Computed values

formula	symmetry	case	method	remark	result
monoclinic HfO2	-	nearest-neighbor Mg_Hf–Cu_i pair, charge 0, spin 1/2, about C1 symmetry, nucleus: Cu with 4 O at 1.90 to 1.95 Å, 1 Mg at 2.46 Å and 1 Hf at 2.65 Å, part of the defect and with the most spin	HSE06 hybrid DFT	not checked against measurements	quadrupole coupling eQVzz/h of ⁶³Cu 40.0 MHz; field-gradient asymmetry η 0.09
3C-SiC	F-43m	Cu on Si's site, 3C polytype, charge +1, spin 1, about C3v symmetry, nucleus: Cu with 4 C at 2.00 to 2.03 Å, part of the defect and with the most spin	PBEsol on HSE06 geometries	not checked against measurements	quadrupole coupling eQVzz/h of ⁶³Cu -39.2 MHz